Cs₂Ag₂NpTe₄ [No. 12] was studied in r²SCAN+rVV10, where its minimum Ag–Te interatomic distance equals 2.81 angstrom, its minimum Np–Te interatomic distance equals 3.05 angstrom and its minimum Cs–Te interatomic distance equals 3.77 angstrom.
C₁₅H₁₁I₂MnN₃ [No. 15] was studied in r²SCAN+rVV10, where its minimum C–H interatomic distance equals 1.08 angstrom, its minimum C–N interatomic distance equals 1.33 angstrom, its minimum Mn–N interatomic distance equals 2.18 angstrom and its minimum Mn–I interatomic distance equals 2.70 angstrom.
Within DFT-r2SCAN, Cs₃Rb₄Au₅O₂ [No. 71] is found to have a minimum Au–O interatomic distance of 2.01 angstrom, a minimum Rb–O interatomic distance of 2.77 angstrom, a minimum Cs–O interatomic distance of 2.81 angstrom and a minimum Rb–Au interatomic distance of 3.45 angstrom.
Ce₅Cr₂S₁₂ [No. 12] was studied in DFT-r2SCAN, where its minimum Cr–S interatomic distance equals 2.38 angstrom and its minimum Ce–S interatomic distance equals 2.69 angstrom.
Within DFT-r2SCAN, Ba₂CuGa₅ [No. 63] is found to have a minimum Cu–Ga interatomic distance of 2.47 angstrom, a first-neighbor distance r(Ga–Ga) of 2.49 angstrom and a minimum Ba–Ga interatomic distance of 3.42 angstrom.
Within r²SCAN+rVV10, La7CoCl12 [R-3] is found to have a minimum La–Co interatomic distance of 2.75 angstrom and a minimum La–Cl interatomic distance of 2.82 angstrom.
Within r²SCAN+rVV10, Rh2SeSBr2 [Cm] is found to have a minimum Rh–S interatomic distance of 2.31 angstrom, a minimum Rh–Se interatomic distance of 2.40 angstrom and a minimum Rh–Br interatomic distance of 2.59 angstrom.
Within DFT-r2SCAN, ScNb₃Fe₈ [No. 160] is found to have a first-neighbor distance r(Fe–Fe) of 2.44 angstrom, a minimum Nb–Fe interatomic distance of 2.84 angstrom and a minimum Sc–Fe interatomic distance of 2.87 angstrom.
Within DFT-r2SCAN, SrCrN3 [P21/m] is found to have a first-neighbor distance r(N–N) of 1.29 angstrom, a minimum Cr–N interatomic distance of 1.75 angstrom and a minimum Sr–N interatomic distance of 2.62 angstrom.
Within DFT-r2SCAN, Fr₂RbGdF₆ [No. 225] is found to have a minimum Gd–F interatomic distance of 2.21 angstrom, a minimum Rb–F interatomic distance of 2.68 angstrom and a minimum Fr–F interatomic distance of 3.47 angstrom.
SrInP [No. 156] was studied in r²SCAN+rVV10, where its minimum In–P interatomic distance equals 2.71 angstrom and its minimum Sr–P interatomic distance equals 3.00 angstrom.
NbNiRuPt [No. 47] was studied in DFT-r2SCAN, where its minimum Nb–Ru interatomic distance equals 2.65 angstrom and its minimum Ni–Pt interatomic distance equals 2.65 angstrom.
Within DFT-r2SCAN, PdAg₂Zn₃ [No. 123] is found to have a minimum Pd–Zn interatomic distance of 2.61 angstrom and a minimum Ag–Zn interatomic distance of 2.73 angstrom.
Within DFT-r2SCAN, ZrPd₆Sn [No. 123] is found to have a first-neighbor distance r(Pd–Pd) of 2.81 angstrom, a minimum Zr–Pd interatomic distance of 2.81 angstrom and a minimum Pd–Sn interatomic distance of 2.83 angstrom.
ScRh₂IrB [No. 123] was studied in DFT-r2SCAN, where its minimum Ir–B interatomic distance equals 2.05 angstrom, its minimum Rh–B interatomic distance equals 2.05 angstrom and its minimum Sc–Rh interatomic distance equals 2.90 angstrom.
CrRh₅As [No. 123] was studied in DFT-r2SCAN, where its minimum Rh–As interatomic distance equals 2.47 angstrom, its minimum Cr–Rh interatomic distance equals 2.66 angstrom and its first-neighbor distance r(Rh–Rh) equals 2.66 angstrom.
Y₆MgAl₅ [No. 65] was studied in DFT-r2SCAN, where its minimum Y–Al interatomic distance equals 3.09 angstrom and its minimum Y–Mg interatomic distance equals 3.17 angstrom.
Within DFT-r2SCAN, copper(I) tetracyanoborate (CuBC₄N₄) [No. 215] is found to have a minimum C–N interatomic distance of 1.15 angstrom, a minimum B–C interatomic distance of 1.58 angstrom and a minimum Cu–N interatomic distance of 1.93 angstrom.
NaCuRhCl₆ [No. 15] was studied in r²SCAN+U, where its minimum Cu–Cl interatomic distance equals 2.30 angstrom, its minimum Rh–Cl interatomic distance equals 2.33 angstrom and its minimum Na–Cl interatomic distance equals 2.76 angstrom.
Ca₂CoAuN [No. 123] was studied in DFT-r2SCAN, where its minimum Co–N interatomic distance equals 1.77 angstrom, its minimum Ca–N interatomic distance equals 2.51 angstrom and its minimum Ca–Au interatomic distance equals 3.08 angstrom.
CaFe₆Ge₆ [No. 71] was studied in DFT-r2SCAN, where its minimum Fe–Ge interatomic distance equals 2.49 angstrom, its first-neighbor distance r(Ge–Ge) equals 2.50 angstrom and its minimum Ca–Ge interatomic distance equals 2.83 angstrom.
Sr₂Rh₅B₄ [No. 69] was studied in DFT-r2SCAN, where its minimum Rh–B interatomic distance equals 2.13 angstrom and its minimum Sr–B interatomic distance equals 3.06 angstrom.
Within DFT-r2SCAN, RbPdH₂ [No. 63] is found to have a minimum Pd–H interatomic distance of 1.74 angstrom and a minimum Rb–H interatomic distance of 2.99 angstrom.
Within DFT-r2SCAN, W₂CoIr [No. 123] is found to have a minimum Co–Ir interatomic distance of 2.71 angstrom and a first-neighbor distance r(W–W) of 2.71 angstrom.
Within DFT-r2SCAN, Cs₂KMg₂F₇ [No. 139] is found to have a minimum Mg–F interatomic distance of 1.96 angstrom, a minimum K–F interatomic distance of 2.83 angstrom and a minimum Cs–F interatomic distance of 2.91 angstrom.
Ba₂Ga₃Al₄Ge [No. 115] was studied in DFT-r2SCAN, where its minimum Ga–Al interatomic distance equals 2.64 angstrom, its minimum Al–Ge interatomic distance equals 2.66 angstrom and its minimum Ba–Ga interatomic distance equals 3.51 angstrom.
Within r²SCAN+rVV10, CsPd₂Cl₅ [No. 62] is found to have a minimum Pd–Cl interatomic distance of 2.27 angstrom and a minimum Cs–Cl interatomic distance of 3.48 angstrom.
Within DFT-r2SCAN, ZnTiTeO₆ [No. 163] is found to have a minimum Te–O interatomic distance of 1.93 angstrom, a minimum Ti–O interatomic distance of 1.96 angstrom and a minimum Zn–O interatomic distance of 2.16 angstrom.
CsAgInBr₆ [No. 5] was studied in r²SCAN+rVV10, where its minimum Ag–Br interatomic distance equals 2.60 angstrom, its minimum In–Br interatomic distance equals 2.61 angstrom and its minimum Cs–Br interatomic distance equals 3.54 angstrom.
Y₂RhCuGa₄ [No. 38] was studied in DFT-r2SCAN, where its first-neighbor distance r(Ga–Ga) equals 2.55 angstrom, its minimum Cu–Ga interatomic distance equals 2.56 angstrom, its minimum Rh–Ga interatomic distance equals 2.59 angstrom, its minimum Y–Rh interatomic distance equals 2.88 angstrom and its minimum Y–Cu interatomic distance equals 2.91 angstrom.
Within DFT-r2SCAN, Ba2Pt6AsP [R-3m] is found to have a minimum Pt–P interatomic distance of 2.35 angstrom, a minimum Pt–As interatomic distance of 2.52 angstrom and a minimum Ba–Pt interatomic distance of 3.34 angstrom.
alpha-calcium digermanide was studied in DFT-r2SCAN, where its first-neighbor distance r(Ge–Ge) equals 2.54 angstrom and its minimum Ca–Ge interatomic distance equals 2.99 angstrom.